| Crystal | Space group | Method | Result |
|---|---|---|---|
| Fr2AgAsI6 | Fm-3m, cubic | r2SCAN+rVV10 | distance to the next valence band 0.41 eV |
| C30H32N2O8 | P-1, triclinic | r2SCAN+rVV10 | energy above hull 203 meV/atom; cohesive energy 4.94 eV/atom; density 1.44 g/cm³ |
| intermetallic ZrRuAu2 | P4/mmm, tetragonal | DFT-r2SCAN | electrons per atom (filled shells, Zr 4d) 3.0; band centre from the Fermi level (filled shells, Zr 4d) -3.48 eV; electrons per atom (filled shells, Ru 4d) 7.6; band centre from the Fermi level (filled shells, Ru 4d) -2.25 eV; electrons per atom (filled shells, Au 5d) 9.6; band centre from the Fermi level (filled shells, Au 5d) -5.61 eV |
| lanthanum ruthenium germanide LaRuGe3 | I4mm, tetragonal | DFT-r2SCAN | mean Bader basin volume (La) 21.7 Å³; mean Bader basin volume (Ru) 20.2 Å³; mean Bader basin volume (Ge) 19.3 Å³ |
| Sr3Sb2 | Pnma | r2SCAN+rVV10 | electrons per atom (filled shells, Sb 5s) 1.8; band centre from the valence band top (filled shells, Sb 5s) -7.98 eV; electrons per atom (filled shells, Sb 5p) 4.9; band centre from the valence band top (filled shells, Sb 5p) -1.09 eV |
| Y2ZrCo2 | Immm | DFT-r2SCAN | resistivity times mean free path along worst axis 44.2 ×10⁻¹⁶ Ω m² |
| cesium lithium cobalt oxide Cs2LiCoO4 | Fddd, orthorhombic | r2SCAN+U | hole mass (along b) 9.7 m_e; hole mass (along a) 16 m_e |
| intermetallic Cr3Ga4 | C2/m, monoclinic | DFT-r2SCAN | log moment slope with log volume 1.16; hydrostatic bulk modulus 75.1 GPa |
| tantalum palladium boride TaPdB | Cmcm, orthorhombic | DFT-r2SCAN | elastic constant (C11) 358 GPa; elastic constant (C12) 206 GPa; elastic constant (C13) 223 GPa; elastic constant (C22) 354 GPa; elastic constant (C23) 176 GPa; elastic constant (C33) 407 GPa |
| Na3Ca2ReO6 | C2/m | DFT-r2SCAN | sizes of spin moments (with spin-orbit coupling, Re) 0.89 μB |
| Y2AsO | Pmmn | DFT-r2SCAN | interband ε2 (3 eV) 4.9; interband ε2 (5 eV) 7.4 |
| SbPO4 | Pnma | r2SCAN+rVV10 | hole mass (along b) 0.46 m_e; hole mass (along c) 0.95 m_e; hole mass (along a) 4.4 m_e |
| barium germanide Ba3Ge5 | Cmcm, orthorhombic | DFT-r2SCAN | shear modulus 25.2 GPa; Young's modulus 62.2 GPa; Poisson ratio 0.23; density 5.51 g/cm³; hydrostatic bulk modulus 38.8 GPa; universal anisotropy index 0.10 |
| Na2PH | Cmcm | DFT-r2SCAN | field gradient Vzz (Na) -0.31 ×10²¹ V/m²; field gradient's asymmetry (Na) 0.53; quadrupole coupling size (Na) 0.774 MHz; highest NQR line (Na) 0.405 MHz; field gradient Vzz (P) 10.5 ×10²¹ V/m²; field gradient's asymmetry (P) 0.00 |
| AgCu2SiS4 | I-42m, tetragonal | DFT-r2SCAN | shear modulus 23.3 GPa; Young's modulus 63.6 GPa; Poisson ratio 0.37; density 4.35 g/cm³; hydrostatic bulk modulus 79.0 GPa; universal anisotropy index 1.1 |
| rubidium lanthanum actinium telluride Rb3LaAc2Te6 | C2/m, monoclinic | r2SCAN+rVV10 | electrons per atom (filled shells, Rb 4p) 6.0; band centre from the valence band top (filled shells, Rb 4p) -10.60 eV; electrons per atom (filled shells, La 5d) 1.7; electrons per atom (filled shells, La 4f) 0.2; band centre from the valence band top (filled shells, La 4f) -0.58 eV; electrons per atom (filled shells, Ac 6d) 1.8 |
| intermetallic La2YAg6 | P6/mmm, hexagonal | DFT-r2SCAN | plasma frequency 4.32 eV; rms Fermi velocity 4.70 ×10⁵ m/s; resistivity times mean free path 13.5 ×10⁻¹⁶ Ω m²; lowest plasma frequency 3.51 eV; highest plasma frequency 4.67 eV; resistivity times mean free path along best axis 12.2 ×10⁻¹⁶ Ω m² |
| La4CNCl2 | P2/m | DFT-r2SCAN | states at the Fermi level per eV per atom of its element (La 5d) 0.53; states at the Fermi level per eV per atom of its element (La 4f) 0.073; states at the Fermi level per eV per atom of its element (C 2p) 0.054; states at the Fermi level per eV per atom of its element (N 2p) 0.021; states at the Fermi level per eV per atom of its element (Cl 3p) 0.020 |
| Cs2NaMoF6 | Fm-3m | r2SCAN+U | magnetisation 0.20 T |
| Fe3CoB4 | Pm | DFT-r2SCAN | elastic constant (C11) 430 GPa; elastic constant (C12) 126 GPa; elastic constant (C13) 126 GPa; elastic constant (C22) 481 GPa; elastic constant (C23) 188 GPa; elastic constant (C33) 369 GPa |
| calcium palladium arsenide CaPd2As2 | I4/mmm, tetragonal | DFT-r2SCAN | width of hyperbolic range 0.16 eV; mean interband ε2 from 800 to 2500 nm 16 |
| BaSr7MnFe7O24 | R3m, rhombohedral | r2SCAN+U | states at the Fermi level 0.14 per eV per atom |
| Y6InP2Se3 | C2/m, monoclinic | DFT-r2SCAN | interband ε2 (0.5 eV) 26; interband ε2 (0.75 eV) 16; interband ε2 (1 eV) 14; interband ε2 (1.25 eV) 13; interband ε2 (1.5 eV) 10; interband ε2 (2 eV) 6.3 |
| Mo5CrGa2 | P-4m2 | DFT-r2SCAN | permittivity at 633 nm (ε1) 2.5; permittivity at 633 nm (ε2) 36 |